Computed values

We ran B2GP-PLYP-D3(BJ)//ωB97X-D3(BJ) on the gas-phase DEA reaction WHCl$_{3}$ + e⁻ → WHCl$_{2}$ + Cl⁻ (remark: not checked against measurements) and found that its thermodynamic threshold (T = 0 K) is 0.85 eV. When the gas-phase reaction e + GeH(NH$_{2}$) → Ge(NH$_{2}$) + H⁺ + 2e is calculated with PBE0-D3(BJ)//ωB97X-D3(BJ) (remark: not checked against measurements), the thermodynamic threshold (T = 0 K) is 16.46 eV. When the gas-phase dissociative electron attachment e⁻ + NbF2Cl → NbF2⁻ + Cl is calculated with r2SCAN-D4//ωB97X-D3(BJ) (remark: not checked against measurements), the thermodynamic threshold (T = 0 K) is 3.73 eV. When the gas-phase dissociative ionization e⁻ + TaF4(SMe) → TaF3(SMe) + F⁺ + 2 e⁻ is calculated with ωB97M-V//ωB97X-D3(BJ) (remark: not checked against measurements), the thermodynamic threshold (T = 0 K) is 23.34 eV. We ran ωB97M-V//ωB97X-D3(BJ) on gas-phase dissociative attachment (e + Mo(NH$_{2}$) → NH$_{2}$ + Mo⁻) (remark: not checked against measurements; a structure keeps a stray imaginary mode) and found that its thermodynamic threshold (T = 0 K) is 2.14 eV. We ran PBE0-D3(BJ)//ωB97X-D3(BJ) on dissociative electron capture by Pd(PF$_{3}$)$_{3}$ in the gas phase giving Pd(PF$_{3}$)$_{2}$ + PF$_{3}$⁻ (remark: not checked against measurements) and found that its thermodynamic threshold (T = 0 K) is 1.27 eV. When the gas-phase dissociative ionization e⁻ + AlMe2(SiCl3) → AlMe2 + SiCl3⁺ + 2 e⁻ is calculated with CCSD(T)//ωB97X-D3(BJ) (remark: not checked against measurements), the thermodynamic threshold (T = 0 K) is 11.07 eV. We ran ωB97M-V//ωB97X-D3(BJ) on the gas-phase dissociative ionization e⁻ + ZrCl3(NHMe) → ZrCl2(NHMe)⁺ + Cl + 2 e⁻ (remark: not checked against measurements) and found that its thermodynamic threshold (T = 0 K) is 11.93 eV.